We ran PBEsol on a neutral Ga-on-In antisite in InGaO3 [R32] (40-atom cell, from the pure elements) and found that its formation energy is -0.69 eV.